Simulation summary

Crystal  Space group  System  Functional  Remark  Result
the reaction 5 MoH2Cp2(g) + 6 SiH3Cl(g) → Mo5Si3(s) + 10 CpH(g) + 3 SiCl2(g) + 9 H2(g)  -  -  CCSD(T) with measured sublimation enthalpies and rev-vdW-DF2's formation energy of the solid  -  ΔH_rxn(298 K) 0.23 eV
single Fe adatom on free-standing monolayer h-BN with an H-terminated six-atom ring vacancy (6 rim atoms, one H each)  -  where it lands  r2SCAN+rVV10  -  shortest Fe–H interatomic distance 1.90 Å
amorphous InZnO_x (In/Zn = 1/1)  -  O atom (bonded to 2 In and 1 Zn; 3.28 Å from the defect) at an O vacancy (charge 0; the missing O was bonded to 2 In and 2 Zn; nearest metals Zn at 1.7 Å, In at 1.8 Å, In at 2.1 Å, Zn at 2.3 Å and Zn at 3.0 Å)  r²SCAN  such values missed their lab check; a learned potential made the glass  ¹⁷O quadrupole coupling constant (C_Q) 4.06 MHz; electric-field-gradient (EFG) asymmetry η 0.50
α-quartz SiO2  P3221  Ge on Si's site next to interstitial Na, charge 0, spin 1/2, about C1 symmetry, nucleus: Ge with 4 O at 1.82 to 1.91 Å, part of the defect and with the most spin  HSE06  this charge is never the stable one; the isotropic part lacks core polarization  isotropic component of the germanium-73 hyperfine tensor -771 MHz; ⁷³Ge anisotropic hf coupling A_aniso (A∥ = A_iso + 2A_aniso) -14.2 MHz
gas-phase ion-pair formation e⁻ + Rh(CO)(NH3) → Rh(NH3)⁻ (as loosely held pieces) + CO⁺ + e⁻  -  -  r2SCAN-D4//ωB97X-D3(BJ)  not checked against measurements  thermodynamic energy threshold E_thr at 0 K 16.41 eV
amorphous phase of In-Ga-Zn-O with 1:4:1 cation stoichiometry  -  O atom (bonded to 2 In and 2 Ga at 1.97 to 2.17 Å), defect-free, quenched sample 4  HSE06 on r2SCAN geometries  such values missed their lab check; a learned potential made the glass; the sign means little, as η is near 1  ¹⁷O quadrupole coupling constant (C_Q) -1.72 MHz
beta-Si3N4 (0001) (clean surface)  -  C atom (in C5MoO5; bonded to O and Mo, and to N of the surface; C-O 1.35 Å, C-Mo 2.46 Å, C-surface N 1.33 Å) of reacted Mo(CO)6 (split into C5MoO5 (on N and Si) and CO (on N and Si)), coverage 0.67 per nm²  r2SCAN ΔSCF on r2SCAN+rVV10 geometries  not checked against measurements; the surface is metastable, as it has a lower form; other products may be lower  initial-state part of the C 1s shift (relative to C bonded to O and Mo in gaseous hexacarbonylmolybdenum) 0.76 eV
the second intermediate in the aqueous cleavage of the Si-O bond of SiF-O at a bridgehead of the cage Si(OSiH2O)3SiH (a cluster model of SiO2) by HF with H3O⁺  -  3 further explicit waters, etchant at 1 mol/L, its parts already together, associative path; at this point: adduct  ωB97M-V/SMD//B3LYP-D4  -  Si-O Wiberg bond order (bond to the leaving group) 0.33; IAO partial charge of the central Si 1.98 e; intrinsic atomic orbital (IAO) charge of the departing oxygen -0.84 e
orthorhombic RhSi  Pnma, orthorhombic  substitutional Li impurity at the Si site (LiSi)  PBEsol on r2SCAN geometries  not checked against measurements  dissolution energy of Li with elemental bulk Li and Si as reference states 1.78 eV
cubic AsGa  F-43m, cubic  Sn_Ga substitutional defect in the Ga core of a 60° full dislocation, Burgers vector 1/2⟨110⟩, line along ⟨110⟩, glide plane (111), core structure: glide set, with a 5/7 ring and a single period, one defect per 16.0 Å of line  r²SCAN  this method missed its lab check in Si; includes the potential of a charged line, which depends on the cell  E_b to the dislocation (E_b > 0 attractive), E_F at midgap, q_core = -1, q_bulk = +1 0.39 eV; dislocation binding energy of the defect with charge +1, positive if attractive 0.11 eV
interstitial S atom in the subsurface layers of the Si/Ti-terminated TiSi(210) slab  -  axes b < c < a, 1.0 S atoms/nm², most stable site 2.15 to 4.3 Å deep  rev-vdW-DF2  metastable, as a structure with a displaced host atom lies over 1 eV lower  max. host atom displacement 0.43 Å; host-lattice distortion energy E_dist 1.50 eV
the aqueous cleavage of the Si-Ge bond of Si(OH)3-Ge(SiH3)3 (a cluster model of SiGe) by OH⁻  -  3 further explicit waters, etchant at 1 mol/L, associative path  PBE0-D3(BJ)/SMD//B3LYP-D4  this method missed its lab check; in ωB97M-V/SMD it lies below a neighboring minimum, so is no barrier from that side  ΔG of TS2 vs. separated reactants (Si–Ge cleavage, 25 °C) -0.4 kJ/mol
cubic InP  F-43m, cubic  screw-oriented perfect dislocation, Burgers vector 1/2⟨110⟩, line along ⟨110⟩, core structure: glide set, reconstructed with a double period, dipole array with cores 20 Å apart  HSE06 on r2SCAN geometries  not checked against measurements  line energy of the dislocation, sum of core energy and elastic strain energy 0.689 eV/Å
clean Ru(0001)  -  band of the C-C stretch of CH bonded to two C and Ru (mixed with the bend of CH bonded to two C and two Ru; the 2nd highest in wavenumber of 4 such; one mode per cell) at the reacting site after the step RuCp2 → C10H9Ru* + H* (RuCp2 dissociates at a C-H bond of a ring), 1.0 nm² cell  rev-vdW-DF2  not checked against measurements; the product may have lower forms  out-of-plane IR intensity per cell 1.1 km/mol
rhombohedral BaO3Ti  -  substitutional Ru impurity at the Ti site (RuTi)  r²SCAN  -  nearest-neighbour Ru–O distance, charge state +1 1.94 Å; displacement of Ru from the lattice site in charge state +1 0.11 Å; nearest-neighbour Ru–O distance, charge state 0 1.92 Å; displacement of Ru from the lattice site in charge state 0 0.12 Å; nearest-neighbour Ru–O distance, charge state -1 2.05 Å; displacement of Ru from the lattice site in charge state -1 0.18 Å
oxidation of Si(OH)2F–GeH3 (SiGe model cluster) at the Si–Ge bond by CH3COOOH(aq)  -  3 further explicit waters, etchant at 1 mol/L, multistep oxidation  ωB97M-V/C-PCM//B3LYP-D4  this method missed its lab check; the change with temperature is unreliable; ωB97M-V's barriers for Ge and SiGe are far above those from measured etch rates  log10 of the Eyring rate constant per bond (s⁻¹) at 80 °C and 1 M etchant 0.5
zinc-blende ZnSe  F-43m  Nb on Zn's site  HSE06  -  zero-phonon line energy E_ZPL for capture of an electron by the defect with charge +2 2.02 eV; Franck-Condon shift d_FC for capture of an electron by a center of charge +2 0.29 eV; ⟨ħω⟩ (e⁻ capture, initial q = +2) 25 meV; lower bound on the Huang–Rhys factor S for electron capture in charge state +2 11.7; classical barrier height E_b for radiationless electron capture at defect charge +2 2.57 eV; emission peak energy for radiative electron capture in charge state +2 1.73 eV
InGaZnO4 in the amorphous state  -  interstitial H (charge 0; as H on metal; nearest metals Zn at 1.7 Å, Ga at 2.4 Å, In at 2.7 Å, Zn at 2.8 Å and Ga at 2.9 Å)  HSE06  not checked against measurements; a learned potential made the glass; the structure isn't a minimum in HSE06  ½[ε(q+1/q) − ε(q/q−1)], positive if this form is never stable, counting only the hydride at -1 1.94 eV
tetragonal O3SrTi  I4/mcm, tetragonal  substitutional Ru impurity at the Ti site (RuTi), net spin 2 μB at charge 0 and 1 μB at charge -1  DD-r2SCAN  depends on the cell's size; may include a distortion of the host itself; such values missed their lab check  Franck–Condon energy E_FC in final charge state 0, from the ground-state geometry of initial charge state -1 0.82 eV; Huang–Rhys factor S for relaxation in charge state 0 from the geometry of charge state -1 15; effective harmonic phonon energy of the q = 0 potential energy curve in the 0/-1 configuration coordinate diagram 43 meV; Franck–Condon energy E_FC in final charge state -1, from the ground-state geometry of initial charge state 0 0.82 eV; Huang–Rhys factor S for relaxation in charge state -1 from the geometry of charge state 0 15; effective harmonic phonon energy of the q = -1 potential energy curve in the 0/-1 configuration coordinate diagram 44 meV
SiBr2CH3 on the Mo/Si-terminated (110) surface of tetragonal MoSi2  -  -  rev-vdW-DF2  -  q_ads (Bader) -0.52 e; work function shift on adsorption at 1 adsorbate per 1.25 nm² -0.01 eV; highest-frequency harmonic mode of the adsorbate 3037 cm⁻¹
RuO(OH)* dissociation to RuO2* + H* on the RuAl(110) surface exposing both Al and Ru  -  -  harmonic transition-state theory on rev-vdW-DF2  this method missed its lab check on barriers  log10(k_1/s⁻¹), forward step, T = 200 °C 5.4; log10(k_1/s⁻¹), forward step, T = 300 °C 6.8; log10(k_1/s⁻¹), forward step, T = 400 °C 7.8; lg(k_rev/s⁻¹) at 300 °C, site-normalised, unit coverages 4.5
amorphous SnO2  -  reaction Sn-O + H2 → Sn-H + H-O of one molecule with one Sn-O bond, at one 2.05 Å bond picked for a low transition state, with the attacked Sn bonded to 5 O, and the leaving O to 3 Sn at angles of 102° and 131° to the bond  transition-state theory on r2SCAN+rVV10  not checked against measurements; a learned potential made the glass; other bonds change too; reducing the cations instead may be far more favourable; the H passes by way of another atom; the attacked bond doesn't fully break; no tunnelling or back reaction  log₁₀ A (pre-exponential factor A in s⁻¹, with zero-point correction, 25 °C) 13.1; log₁₀ A (pre-exponential factor A in s⁻¹, with zero-point correction, 400 °C) 13.0; log₁₀ A (pre-exponential factor A in s⁻¹, with zero-point correction, 900 °C) 12.9
amorphous In-Ga oxide (In:Ga = 1:5)  -  Ga atom (bonded to 4 O; 3.47 Å from the defect) at interstitial H (charge -1; as a hydroxyl; nearest metals In at 2.5 Å, Ga at 2.6 Å, Ga at 2.6 Å, In at 3.0 Å and Ga at 3.2 Å)  HSE06 on r2SCAN geometries  such values missed their lab check; a learned potential made the glass; metals trap two of the electrons, and in HSE06 such forms are almost never as stable as charge +1; the sign means little, as η is near 1  ⁷¹Ga C_Q -15.1 MHz
wurtzite GaN  P63mc  Cd on Ga's site next to Si on Ga's site, charge 0, C1 symmetry, local vibrational mode: the 2nd highest of 10 found about its light atoms, mainly a stretch of N-Si  RPBE at r2SCAN's lattice  the defect has a further local mode, which wasn't calculated; may lie within the host's longitudinal optical band  harmonic vibrational frequency 777 cm⁻¹
diamond cubic Si  Fd-3m, cubic  pair made of a substitutional Au dopant and an interstitial Cr atom (Au_Si–Cr_i), in its lowest form at each charge  DD-r2SCAN  the spin is unsure  V_rel (q = +1, E_F = VBM) 10.3 Å3; relaxation volume at charge +1, Fermi level at the bottom of the conduction band 7.6 Å3; sensitivity of the defect formation energy to biaxial tensile strain in the (001) plane, charge state +1, electron chemical potential at the VBM -80 meV/%; strain sensitivity of the defect formation energy under [110] uniaxial tensile stress, signed minimum over orientations (q = +1, Fermi level at VBM) -50 meV/%; max ∂E_form/∂ε for [110] uniaxial stress, tension positive, maximum taken over orientations, charge state q = +1, ε_F = VBM -26 meV/%
amorphous phase of In-Ga-Zn-O with 2:3:1 cation stoichiometry  -  Ga atom (bonded to 5 O; 3.40 Å from the defect) at an O vacancy (charge +2; the missing O was bonded to 2 In, 1 Ga and 1 Zn; nearest metals In at 2.3 Å, Zn at 2.3 Å, In at 2.9 Å, Ga at 2.9 Å and Ga at 3.4 Å)  LAK on r2SCAN geometries  such values missed their lab check; a learned potential made the glass  ⁷¹Ga C_Q -12.2 MHz
slab of W(110) with preadsorbed O (0.50 ML, 2×1 pattern, threefold hollow positions) and 3.5 F atoms subsequently adsorbed per nm²  -  1.13 nm² cell  r2SCAN+rVV10  -  initial-state mean Bader charge of the surface tungsten atoms that go on to bond 1 added F 0.47 e; post-modification mean Bader charge of surface W bound to 1 added F 0.68 e; average intact back-bond distance to O and W prior to modification, for surface W subsequently coordinated by 1 added F 2.606 Å; post-modification mean length of intact back-bonds to O and W at surface W sites with 1 added F 2.610 Å
amorphous GaF3  -  ligand transfer F* + Si(CH3)4 → CH3* + SiF(CH3)3, which hands CH3 to a top Ga atom (originally bonded to 5 F), 1.39 nm² cell  rev-vdW-DF2//r2SCAN+rVV10  not checked against measurements; one site of one small amorphous model  E_ads of the reactant prior to reaction (more negative = stronger binding) -0.47 eV; E(adsorbed products) − E(separated reactants) -0.91 eV; reaction energy ΔE = E(separated products) − E(separated reactants), lowest-energy surface structure found -1.33 eV
Si₂=N• dangling bond with added F near the polar-face Si3N4/Al0.25Ga0.75N interface  -  4.6 Å into the amorphous Si3N4 from interface 2, the N face, (000-1), of Al0.25Ga0.75N against Si3N4  HSE06  one site in one model  net spin magnetic moment in charge state 0 0.00 Bohr magnetons; length of the shortest bond formed by the F atom, with N, charge state 0 1.441 Å; IAO partial charge on F (charge state 0) -0.23 e
sapphire (Al2O3)  -  pair made of a substitutional Hf impurity at the Al site and an O vacancy defect (HfAl–VO), charge 0, spin 1/2, about C1 symmetry, nucleus: O with 4 Al at 1.86 to 2.02 Å, 3.01 Å from the atom with the most spin  DD-PBE0 on HSE06 geometries  -  isotropic part of the ¹⁷O hyperfine tensor -30.7 MHz; ¹⁷O dipolar hyperfine coupling T (A∥ = a_iso + 2T) -3.81 MHz; ¹⁷O quadrupolar coupling constant C_Q 2.61 MHz; site spin magnetisation (Voronoi-cell integration) 0.029 electrons
bixbyite O3Sc2  -  substitutional Co impurity at the Sc site (CoSc), on the 8a site with 6 O neighbours at a mean 2.12 Å  r²SCAN  -  nearest-neighbour Co–O distance, charge state +2 1.90 Å; displacement of Co from the lattice site in charge state +2 0.00 Å; nearest-neighbour Co–O distance, charge state +1 1.93 Å; displacement of Co from the lattice site in charge state +1 0.00 Å; nearest-neighbour Co–O distance, charge state -2 2.22 Å; displacement of Co from the lattice site in charge state -2 0.02 Å
monoclinic HfO2  -  pair made of a substitutional Al impurity at the Hf site and a substitutional Zr impurity at the Hf site (AlHf–ZrHf), charge 0, spin 1/2, about C1 symmetry, nucleus: Zr with 7 O at 2.05 to 2.42 Å, part of the defect, 4.75 Å from the atom with the most spin  DD-PBE0 on HSE06 geometries  a lower, rearranged state exists; the isotropic part is numerically unsure by about 3 MHz; the isotropic part lacks core polarization  a_iso(⁹¹Zr) 0.06 MHz